Calculated properties

At the transition-state theory on RPBE with r2SCAN+rVV10's prefactor level, a single Au adatom at a close-packed step of Pt(100) (remark: the same calculation in r2SCAN+rVV10 missed its lab check on barriers; the prefactor is assumed, and may be tenfold off) shows a rate per path of descending the step by exchange (25 °C) of 3.1e-08 s⁻¹, a rate per path of descending the step by exchange (100 °C) of 0.00030 s⁻¹, a rate per path of descending the step by exchange (250 °C) of 10 s⁻¹ and a rate per path of descending the step by exchange (400 °C) of 3300 s⁻¹. At the transition-state theory on r2SCAN+rVV10 level, a single In adatom at a close-packed step of Cu(100) (remark: this method missed its lab check on barriers; the prefactor is assumed, and may be tenfold off) shows a rate per path of descending the step by exchange (25 °C) of 870 s⁻¹, a rate per path of descending the step by exchange (100 °C) of 66000 s⁻¹, a rate per path of descending the step by exchange (250 °C) of 9.4e+06 s⁻¹ and a rate per path of descending the step by exchange (400 °C) of 1.5e+08 s⁻¹. At the transition-state theory on PBEsol level, the Co monomer at an A step (square microfacet) on Rh(111) (remark: the same calculation in r2SCAN+rVV10 missed its lab check on barriers; the prefactor is assumed, and may be tenfold off) shows a rate per path of descending the step by exchange (25 °C) of 5800 s⁻¹, a rate per path of descending the step by exchange (100 °C) of 330000 s⁻¹, a rate per path of descending the step by exchange (250 °C) of 3.3e+07 s⁻¹ and a rate per path of descending the step by exchange (400 °C) of 4.3e+08 s⁻¹. At the transition-state theory on PBEsol level, a single Bi atom adsorbed at the B step edge (triangular microfacet) of Pd(111) (remark: the same calculation in r2SCAN+rVV10 missed its lab check on barriers; the program warned about an electronic state; the prefactor is assumed, and may be tenfold off) shows a rate per path of descending the step by exchange (25 °C) of 7.9e+08 s⁻¹, a rate per path of descending the step by exchange (100 °C) of 3.6e+09 s⁻¹, a rate per path of descending the step by exchange (250 °C) of 2e+10 s⁻¹ and a rate per path of descending the step by exchange (400 °C) of 5.3e+10 s⁻¹.